Computed values

Crystal & Method & Remark & Result \\
\hline
a-Dy₀.₈Al₀.₂O₁.₅ on a MoS₂ monolayer substrate & r2SCAN with hybrid band edges & a learned potential made the glass; this method failed its lab check; 4f levels left out & conduction band lineup (insulator measured from the semiconductor) 3.401 eV; valence band lineup (semiconductor measured from the insulator) 0.244 eV \\
Sb(0001) in contact with HfN(110) & r2SCAN+rVV10 & - & work of separation 1.58 J/m^2; work of adhesion (limited to the metal's work of cohesion) 0.60 J/m^2; angle of contact 0 degrees; interfacial distance 2.53 Å \\
I4/mcm TiSb2(110) on P63mc MgTe(10-10) & r2SCAN+rVV10 & - & closest atomic contact across the interface 2.90 Å; interface dipole barrier 0.16 eV \\
zircon-type CaCrO₄(101)/cubic NaBr(100) interface & r2SCAN+rVV10 with HSE06 band edges & - & valence band lineup (film measured from the substrate) -1.09 eV; conduction band lineup (film measured from the substrate) -2.87 eV \\
I41/amd YVO4(100) on P63mc CdSe(10-10) & r2SCAN+rVV10 with HSE06 band edges & - & valence band lineup (film measured from the substrate) -2.99 eV; conduction band lineup (film measured from the substrate) 0.01 eV \\
Co(0001) on Li2O(110) (antifluorite structure) & r2SCAN+rVV10 with HSE06 band edges & - & barrier height Φ_Bn 3.39 eV \\
Ni₂Si/Si(110) Schottky contact, with W segregation & r²SCAN & - & interfacial energy γ 1.14 J/m^2 \\
Y/4H-SiC(0001̄) Schottky contact & r2SCAN with HSE06 band edges & this method failed its lab check & barrier height Φ_Bn 2.20 eV; barrier height Φ_Bp 0.94 eV \\